DFT results

amorphous In-Zn oxide (In:Zn = 1:2), In atom (bonded to 6 O; 3.70 Å from the defect) at interstitial H (charge -1; as H on metal; nearest metals Zn at 1.6 Å, In at 2.0 Å, Zn at 2.3 Å, Zn at 2.8 Å and In at 3.3 Å)
functional: HSE06 on r2SCAN geometries
remark: such values missed their lab check, which had only other elements; a learned potential made the glass; usually not the lowest form at this charge
C_Q (e²qQ/h) of ¹¹⁵In: -232 MHz

InGaZnO4 in the amorphous state, In atom (bonded to 5 O at 2.08 to 2.31 Å), quenched sample no. 1, free of defects
functional: LAK on r2SCAN geometries
remark: such values missed their lab check, which had only other elements; a learned potential made the glass
C_Q (e²qQ/h) of ¹¹⁵In: -259 MHz

amorphous In2O3, In atom (bonded to 6 O; 2.88 Å from the defect) at interstitial H (charge +1; as a hydroxyl; nearest metals In at 2.9 Å, In at 2.9 Å, In at 2.9 Å, In at 3.1 Å and In at 3.1 Å)
functional: HSE06 on r2SCAN geometries
remark: such values missed their lab check, which had only other elements; a learned potential made the glass
C_Q (e²qQ/h) of ¹¹⁵In: -210 MHz

amorphous oxide with a metal composition of In:Ga:Zn = 4:2:3, In atom (bonded to 5 O; 3.64 Å from the defect) at an O vacancy holding one H (charge -1; as H on metal; the missing O was bonded to 3 In; nearest metals In at 1.4 Å, In at 2.1 Å, In at 2.3 Å, Zn at 2.9 Å and Zn at 3.3 Å)
functional: HSE06 on r2SCAN geometries
remark: such values missed their lab check, which had only other elements; a learned potential made the glass; it may ionize in a larger cell; metals trap two of the electrons, and in HSE06 such forms are almost never as stable as charge +1
C_Q (e²qQ/h) of ¹¹⁵In: -174 MHz

non-crystalline In-Ga oxide of metal composition In:Ga = 3:1, In atom (bonded to 6 O at 2.17 to 2.34 Å), quenched sample no. 2, free of defects
functional: r2SCAN
remark: such values missed their lab check, which had only other elements; a learned potential made the glass
C_Q (e²qQ/h) of ¹¹⁵In: -66 MHz
quadrupolar asymmetry parameter ηQ: 0.83

amorphous oxide with a metal composition of In:Ga:Zn = 2:1:2, In atom (bonded to 5 O; to 6 O without the defect; 3.16 Å from the defect) at an O vacancy (charge 0; the missing O was bonded to 2 Ga and 1 Zn; nearest metals Ga at 1.4 Å, Ga at 1.7 Å, Zn at 2.0 Å, Zn at 3.0 Å and In at 3.2 Å)
functional: LAK on r2SCAN geometries
remark: such values missed their lab check, which had only other elements; a learned potential made the glass
C_Q (e²qQ/h) of ¹¹⁵In: -275 MHz

non-crystalline In-Zn oxide of metal composition In:Zn = 1:1, In atom (bonded to 5 O; 3.59 Å from the defect) at an O vacancy (charge +2; the missing O was bonded to 4 In; nearest metals In at 1.8 Å, In at 2.3 Å, In at 2.7 Å, In at 2.7 Å and In at 3.4 Å)
functional: LAK on r2SCAN geometries
remark: such values missed their lab check, which had only other elements; a learned potential made the glass; the structure isn't a minimum in HSE06; includes a lasting rearrangement of the glass
C_Q (e²qQ/h) of ¹¹⁵In: 187 MHz

amorphous oxide with a metal composition of In:Ga:Zn = 2:1:1, In atom (bonded to 6 O; to 5 O without the defect; 3.68 Å from the defect) at interstitial H (charge -1; as H on metal; nearest metals Ga at 1.6 Å, Zn at 2.4 Å, In at 2.7 Å, In at 3.3 Å and In at 3.3 Å)
functional: HSE06 on r2SCAN geometries
remark: such values missed their lab check, which had only other elements; a learned potential made the glass; usually not the lowest form at this charge
C_Q (e²qQ/h) of ¹¹⁵In: -263 MHz

non-crystalline In-Ga oxide of metal composition In:Ga = 1:1, In atom (bonded to 6 O; 3.05 Å from the defect) at interstitial H (charge -1; as a hydroxyl; nearest metals In at 2.4 Å, In at 2.5 Å, Ga at 2.8 Å, In at 2.9 Å and In at 3.0 Å)
functional: HSE06 on r2SCAN geometries
remark: such values missed their lab check, which had only other elements; a learned potential made the glass; it may ionize in a larger cell; metals trap two of the electrons, and in HSE06 such forms are almost never as stable as charge +1; includes a lasting rearrangement of the glass
C_Q (e²qQ/h) of ¹¹⁵In: -181 MHz

amorphous In-Ga-Zn oxide (In:Ga:Zn = 5:1:6), In atom (bonded to 5 O at 2.05 to 2.22 Å), defect-free, quenched sample 2
functional: HSE06 on r2SCAN geometries
remark: such values missed their lab check, which had only other elements; a learned potential made the glass
C_Q (e²qQ/h) of ¹¹⁵In: 132 MHz

non-crystalline In-Ga oxide of metal composition In:Ga = 2:1, In atom (bonded to 5 O and 1 H; to 6 O without the defect; 2.02 Å from the defect) at an O vacancy holding one H (charge -1; as H on metal; the missing O was bonded to 2 In and 1 Ga; nearest metals In at 1.8 Å, In at 2.2 Å, Ga at 2.9 Å, Ga at 3.2 Å and Ga at 3.2 Å)
functional: LAK on r2SCAN geometries
remark: such values missed their lab check, which had only other elements; a learned potential made the glass; it may ionize in a larger cell; metals trap two of the electrons, and in HSE06 such forms are almost never as stable as charge +1
C_Q (e²qQ/h) of ¹¹⁵In: -228 MHz

amorphous In-Ga-Zn oxide (In:Ga:Zn = 3:1:2), In atom (bonded to 5 O; 2.94 Å from the defect) at an O vacancy holding one H (charge +1; as H on metal; the missing O was bonded to 2 In and 2 Zn; nearest metals Zn at 1.9 Å, In at 2.1 Å, In at 2.9 Å, Zn at 3.1 Å and Ga at 3.1 Å)
functional: r2SCAN
remark: such values missed their lab check, which had only other elements; a learned potential made the glass
C_Q (e²qQ/h) of ¹¹⁵In: 253 MHz
quadrupolar asymmetry parameter ηQ: 0.27

amorphous oxide with a metal composition of In:Ga:Zn = 3:1:1, In atom (bonded to 5 O; to 6 O without the defect; 2.49 Å from the defect) at an O vacancy (charge +2; the missing O was bonded to 4 In; nearest metals In at 2.3 Å, In at 2.4 Å, In at 2.5 Å, In at 2.6 Å and In at 3.6 Å)
functional: HSE06 on r2SCAN geometries
remark: such values missed their lab check, which had only other elements; a learned potential made the glass
C_Q (e²qQ/h) of ¹¹⁵In: 249 MHz

amorphous oxide with a metal composition of In:Ga:Zn = 4:1:1, In atom (bonded to 5 O; 2.73 Å from the defect) at interstitial H (charge -1; as a hydroxyl; nearest metals Ga at 2.4 Å, In at 2.6 Å, In at 2.7 Å, In at 2.8 Å and In at 3.2 Å)
functional: HSE06 on r2SCAN geometries
remark: such values missed their lab check, which had only other elements; a learned potential made the glass; metals trap two of the electrons, and in HSE06 such forms are almost never as stable as charge +1; includes a lasting rearrangement of the glass
C_Q (e²qQ/h) of ¹¹⁵In: 282 MHz

amorphous oxide with a metal composition of In:Ga:Zn = 2:2:1, In atom (bonded to 5 O at 2.06 to 2.26 Å), quenched sample no. 3, free of defects
functional: HSE06 on r2SCAN geometries
remark: such values missed their lab check, which had only other elements; a learned potential made the glass
C_Q (e²qQ/h) of ¹¹⁵In: 298 MHz

amorphous oxide with a metal composition of In:Ga:Zn = 10:1:1, In atom (bonded to 5 O; to 6 O without the defect; 2.36 Å from the defect) at an O vacancy holding one H (charge +1; as H on metal; the missing O was bonded to 3 In; nearest metals In at 2.1 Å, In at 2.3 Å, In at 2.4 Å, In at 2.9 Å and Zn at 3.2 Å)
functional: r2SCAN
remark: such values missed their lab check, which had only other elements; a learned potential made the glass
C_Q (e²qQ/h) of ¹¹⁵In: -212 MHz
quadrupolar asymmetry parameter ηQ: 0.46

non-crystalline In-Zn oxide of metal composition In:Zn = 5:1, In atom (bonded to 6 O; 2.92 Å from the defect) at interstitial H (charge +1; as a hydroxyl; nearest metals Zn at 2.2 Å, In at 2.5 Å, In at 2.5 Å, Zn at 2.7 Å and In at 2.8 Å)
functional: HSE06 on r2SCAN geometries
remark: such values missed their lab check, which had only other elements; a learned potential made the glass
C_Q (e²qQ/h) of ¹¹⁵In: 120 MHz

non-crystalline In-Zn oxide of metal composition In:Zn = 1:3, In atom (bonded to 5 O; to 6 O without the defect; 2.81 Å from the defect) at an O vacancy (charge +2; the missing O was bonded to 2 In and 2 Zn; nearest metals In at 1.6 Å, Zn at 2.8 Å, In at 2.8 Å, Zn at 3.2 Å and Zn at 3.2 Å)
functional: HSE06 on r2SCAN geometries
remark: such values missed their lab check, which had only other elements; a learned potential made the glass; includes a lasting rearrangement of the glass
C_Q (e²qQ/h) of ¹¹⁵In: -162 MHz

amorphous In-Zn oxide (In:Zn = 2:1), In atom (bonded to 4 O at 2.01 to 2.09 Å), defect-free, quenched sample 2
functional: LAK on r2SCAN geometries
remark: such values missed their lab check, which had only other elements; a learned potential made the glass
C_Q (e²qQ/h) of ¹¹⁵In: -202 MHz

amorphous oxide with a metal composition of In:Ga:Zn = 5:1:3, In atom (bonded to 5 O; 2.81 Å from the defect) at interstitial H (charge -1; as H on metal; nearest metals In at 1.9 Å, In at 1.9 Å, In at 2.5 Å, In at 2.8 Å and Zn at 3.3 Å)
functional: LAK on r2SCAN geometries
remark: such values missed their lab check, which had only other elements; a learned potential made the glass; usually not the lowest form at this charge; the sign means little, as η is near 1
C_Q (e²qQ/h) of ¹¹⁵In: -142 MHz